Crystal  Space group  Theory  Total magnetic moment per atom [μB/atom]
tetragonal spinel ZnV$_{2}$O$_{4}$  -  MS0  0.0
EuPdRuGe$_{2}$  I$\bar{4}$m2  PBEsol+SOC  1.4